Q: What does harmonic transition-state theory on r2SCAN+rVV10//rev-vdW-DF2 give for the reaction Al(acac)I2* → Al(acac)I* + I* on Al-terminated NiAl(100) (acac: acetylacetonate) (remark: the same calculation in rev-vdW-DF2 missed its lab check on barriers; the barrier may be too low, as DFT didn't follow the whole path)?
A: The log10 of the forward rate constant in s⁻¹ at 200 °C is 8.4, the log10 of the forward rate constant in s⁻¹ at 300 °C is 9.0, the log10 of the forward rate constant in s⁻¹ at 400 °C is 9.3, the 300 °C reverse rate constant per site at unit coverages, log10(k/s⁻¹) is 5.4 and the log10 of the reactive sticking coefficient at 300 °C is 0.0.

Q: What does r2SCAN give for osmium on a ruthenium site at a coherent twin boundary (CTB) on (10-11) in Ru (#194)?
A: The q_Bader(Os), tighter site in the fault plane is -0.10 e, the shortest Os–neighbor bond length on the tighter site in the fault plane is 2.528 Å, the Bader charge on Os in the bulk-like region far from the fault is -0.12 e, the nearest-neighbor distance of Os far from the fault is 2.643 Å and the V_rel (far from the fault) is 0.6 Å^3.

Q: What does r2SCAN give for the 96 O atoms in a-In-Zn-O (cation ratio In:Zn = 2:1) (undefected host, quenched structure no. 6) (remark: not checked against measurements; a learned potential made the glass)?
A: The mean initial-state 1s binding energy of the 10 O atoms bound to 2 In and 1 Zn minus that of all O atoms is -0.28 eV, the mean initial-state 1s binding energy of the 14 O atoms bound to 2 In and 2 Zn minus that of all O atoms is 0.01 eV, the mean initial-state ΔEB(O 1s) for the 9 sites with O–In coordination number 3 (zero at the mean of all O sites) is -0.24 eV, the mean initial-state 1s binding energy of the 35 O atoms bound to 3 In and 1 Zn minus that of all O atoms is 0.10 eV, the mean initial-state ΔEB(O 1s) for the 19 sites with O–In coordination number 4 (zero at the mean of all O sites) is 0.12 eV and the mean initial-state 1s binding energy of the 6 O atoms bound to 1 In and 3 Zn minus that of all O atoms is -0.11 eV.

Q: What does DD-PBE0 on HSE06 geometries give for interstitial Co in zinc-blende SiGe (F-43m) (an ordered alloy, charge +1, spin 1, about Td symmetry, nucleus: Si with 4 Ge at 2.40 to 2.44 Å and 1 Co at 2.45 Å, 2.45 Å from the atom with the most spin, mean of 4 alike) (remark: the isotropic part lacks core polarization)?
A: The Fermi-contact hyperfine coupling a for silicon-29 is -4.49 MHz and the b(²⁹Si) (A∥ = a + 2b) is 1.31 MHz.